DFT results

Task: estimate the HSE06 on r²SCAN geometries result for a Ga atom (bonded to 5 O; 3.81 Å from the defect) at interstitial H (charge +1; as a hydroxyl; nearest metals Ga at 2.5 Å, Ga at 2.6 Å, Ga at 2.9 Å, Ga at 3.0 Å and Ga at 3.3 Å) in amorphous Ga2O3 (a-Ga2O3) (remark: such values missed their lab check; a learned potential made the glass).
Answer: ⁷¹Ga NMR quadrupolar coupling parameter C_Q 16.2 MHz

Task: estimate the DFT (r2SCAN) result for a Ga atom (bonded to 4 O; 3.11 Å from the defect) at an O vacancy holding one H (charge +1; as H on metal; the missing O was bonded to 1 In and 2 Zn; nearest metals Zn at 1.8 Å, In at 2.2 Å, Zn at 2.3 Å, In at 2.8 Å and Ga at 3.1 Å) in non-crystalline InGaZnO4 formed by cooling at 270 kelvin per picosecond (remark: such values missed their lab check; a learned potential made the glass; includes a lasting rearrangement of the glass).
Answer: ⁷¹Ga NMR quadrupolar coupling parameter C_Q -20.1 MHz and asymmetry ηQ of the quadrupole coupling tensor 0.33

Task: estimate the DFT (r2SCAN) result for a Ga atom (bonded to 4 O at 1.82 to 1.89 Å) in amorphous indium gallium zinc oxide with an atomic ratio of In:Ga:Zn = 2:1:1 (non-defective cell, melt-quench realization 3) (remark: such values missed their lab check; a learned potential made the glass).
Answer: ⁷¹Ga NMR quadrupolar coupling parameter C_Q 8.2 MHz and asymmetry ηQ of the quadrupole coupling tensor 0.64

Task: estimate the r²SCAN with semicore states result for a Ga atom (bonded to 5 O at 1.86 to 1.99 Å) in amorphous In-Ga oxide (In:Ga = 3:1) (defect-free, quenched sample 4) (remark: such values missed their lab check; a learned potential made the glass).
Answer: ⁷¹Ga NMR quadrupolar coupling parameter C_Q 17.7 MHz